Simulation summary

B2PN (space group R3m) / AM05 / E_f -0.42 eV atom⁻¹
Ti3V3C2N4 (space group P3m1) / r²SCAN / E_f -1.33 eV atom⁻¹